When In substituting for Ti (site 1 of 2) in NbTi2SnS8 (C2) (1 in 8) is calculated with DFT-LDA (remark: doubtful: it includes the strain energy of another functional's geometry), the ΔE_sub is 3.09 eV.

We ran MACE-MPA-0 (machine-learned potential) on TiNb2Ga4 (I4/mmm) and found that its volume per atom is 16.5 A^3/atom.

When potassium monouranate(001) surface (I4/mmm) (13.2 Å film) is calculated with r2SCAN+SOC (remark: doubtful: it includes the strain energy of another functional's geometry), the γ_surf is 0.23 J m-2.

When Ag3Au2Pd2(110) surface (C2/m) (3.7 Å film) is calculated with HSE06 hybrid DFT, the calculated bandgap energy is 0.00 eV.

When Co9Ir2Ru (P-6m2) is calculated with HSE12s (remark: doubtful: the cells may be in different spin or electronic states, so their differences needn't come from the stated change), the N(E) within ~0.4 eV of EF is 0.341 states/eV per atom and the spin polarization ratio near the Fermi energy is -10.86 %.

We ran r2SCAN meta-GGA on Ni8Pt(100) surface (I4/mmm) (11.2 Å film) and found that its vacuum work function is 4.30 eV.

When tungsten mononitride(110) surface (Pm-3m) (9.6 Å film) is calculated with r2SCAN+SOC, the γ_surf is 3.55 J m-2.

When a (100) film of Mo2WTa3 (about 9 Å thick (on the ordered crystal's own axes), with Nb for the outermost Mo) is calculated with r2SCAN meta-GGA (remark: doubtful), the N(E) within ~0.2 eV of EF is 0.901 states/eV per atom.

When Fe5Ir7 (Cmmm) is calculated with HSE06 hybrid DFT (remark: not the ground state; doubtful), the volume per atom is 13.8 A^3/atom.

When a neutral Ag interstitial in MgY4Ag5 (P4/mmm) (40-atom cell) is calculated with rMS-RPBEl, the N(E) within ~0.4 eV of EF is 0.630 states/eV per atom.

We ran r2SCAN meta-GGA on the neutral point defect V(Ni) (site 2 of 3) in Al4Ni5Zr (P4/mmm) (40-atom cell) and found that its N(E) within ~0.4 eV of EF is 0.564 states/eV per atom.

When Pt2CoFe(010) surface (Cm) (6.7 Å film) is calculated with r2SCAN meta-GGA (remark: doubtful: it includes the strain energy of another functional's geometry), the γ_surf is 2.07 J m-2.

We ran HSE06 hybrid DFT on SnLaSe(100) surface (I4/mmm) (4.2 Å film) and found that its calculated bandgap energy is 0.00 eV.

When MoTiNb2C4(100) surface (I-4m2) (4.4 Å film) is calculated with HISS (remark: doubtful), the vacuum work function is 3.30 eV.

When the (010) surface of BeGeN2 (Pna21) (8.9 Å film) is calculated with r2SCAN+rVV10, the ionization energy is 6.23 eV.

When InNa5O4 (Pmmn) is calculated with r2SCAN+rVV10 (remark: doubtful: it includes the strain energy of another functional's geometry), the formation energy is -1.58 eV per atom.

We ran DFT-LDA on a neutral O interstitial in YSc2GaN (P4/mmm) (30-atom cell, from the pure elements) (remark: doubtful: it includes the strain energy of another functional's geometry) and found that its energy of formation is -4.98 eV.

When the (10-10) surface of Cu4Zn3Al2 (P-3m1) (7.2 Å film) is calculated with r2SCAN meta-GGA (remark: doubtful: the cells may differ in a second way, such as a distortion that only some of them made, so their differences needn't come from the stated change), the γ_surf is 1.20 J m-2.

When In4As3PS4 (Cm) is calculated with HSE06 hybrid DFT (remark: doubtful: it includes the strain energy of another functional's geometry), the InAsS–InPS mixing energy (P21/m endmembers as reference) is -1.180 meV atom⁻¹.

When the neutral point defect Pt(Co) in PtCo2 (I4/mmm) (27-atom cell, Pt-rich) is calculated with r2SCAN meta-GGA (remark: doubtful: it includes the strain energy of another functional's geometry), the energy of formation is -0.12 eV.

We ran r2SCAN meta-GGA on the neutral point defect V(Cu) in Al4CuRuW2 (Pmm2) (32-atom cell, from the pure elements) and found that its energy of formation is 1.25 eV.

We ran MACE-MPA-0 (machine-learned potential) on In3Au3Sb (R-3) and found that its formation energy is -0.13 eV per atom.

When LaKSSe(11-20) surface (R3m) (8.6 Å film) is calculated with r2SCAN meta-GGA, the ionization energy is 4.62 eV.

When Te substituting for Se (3-fold site) in Cr4SbSe8 (R-3m) (1 in 16) is calculated with DFT-LDA, the N(E) within ~0.4 eV of EF is 0.432 states/eV per atom, the spin polarization ratio near the Fermi energy is 84.37 %, the total spin magnetic moment of the cell is 22.19 μB and the max. atomic spin moment ms is 3.426 μB.